Computed values

(0001) FeRh4Si2 surface (R-3m), thickness t = 13.3 Å / HSE / calculated band gap 0.00 eV
NiSn, (11-20)-oriented slab, ≈14 Å thick, Sn → Ge substitution at the outermost Sn sites / HSE / calculated band gap 0.00 eV
(100) ScIn2AlN4 surface (I-4), thickness t = 4.8 Å / HSE / calculated band gap 1.35 eV
(010) Ga2S2Te surface (Cc), thickness t = 6.9 Å / HSE / calculated band gap 1.98 eV
HT-TiPtGe (Pnma), (001) surface, 7.5 Å film / HSE / calculated band gap 0.00 eV
Sc4SiPS2 (I-4m2) / r²SCAN+rVV10 / calculated band gap 0.00 eV
NiSiSe (Pca2_1) / GW (G₀W₀@r²SCAN) (remark: doubtful) / calculated band gap 0.71 eV
ScNiAl2, (001)-oriented slab, ≈13 Å thick, Al → Ga substitution at the outermost Al sites / HISS / calculated band gap 0.00 eV
NaSO2Br (P21/m), (010) surface, 8.2 Å film / GGA-PBEsol / calculated band gap 1.49 eV
(001) Fe3N2 surface (Pnma), thickness t = 5.5 Å / GGA-PBEsol / calculated band gap 0.00 eV
MgPd2 (Pnma) / HSE / calculated band gap 0.00 eV
(10-10) Pd6AlSn2 surface (P-62m), thickness t = 12.1 Å / HSE / calculated band gap 0.00 eV